DFT results

| formula | symmetry | system | theory | result |
|---|---|---|---|---|
| CrBr3 | - | sheet, +1% biaxial strain in its plane | WC | net magnetic moment 0.75 μB per atom |
| ordered W0.6Mo0.4N | No. 187 | - | PET-MAD-S 1.6 (machine-learned potential) | bulk modulus 315 GPa |